First-principles data

Calculations on Hf3RhMn2Al3 (space group P-62m, #189) with LDA+SOC yield a calculated E_gap of 0.00 eV.